First-principles data

## Ca$_{3}$Ti$_{2}$O$_{7}$ (calcium titanium oxide) in #36
DFT (r2SCAN) results
crystal density: 3.81 g/cm3
formation energy ΔE$_{cp}$ relative to the most competing phases: 11 meV per atom
E$_{coh}$: 6.36 eV per atom
experimental value: density = 3.75 g/cm³ (annealed at 1200 C)

## CrMo17N36 in R3m, (01-15) surface, no spin
DFT (r2SCAN) results
remark: may be polar
specific surface energy: 2.64 J/m2

## Cu$_{3}$MgV$_{4}$O$_{14}$ (copper magnesium vanadium oxide) in #1
r²SCAN+U results
crystal density: 3.63 g/cm3
formation energy ΔE$_{cp}$ relative to the most competing phases: 3 meV per atom

## Ca-Ti-Rh compound CaTi$_{4}$Rh$_{5}$ in #123
DFT (r2SCAN) results
average energy of a set of vacancies: 0.91 eV